DFT (r2SCAN) predicts that a film with its surfaces parallel to the (001) planes of Au (~12 Å thick) has a density of states within about 0.2 eV of the Fermi level of 0.273 states/eV per atom.
DFT (PBEsol) predicts that the (11-20) surface of Si3C (R3m) (6.8 Å film) has a density of states within about 0.2 eV of the Fermi level of 0.276 states/eV per atom.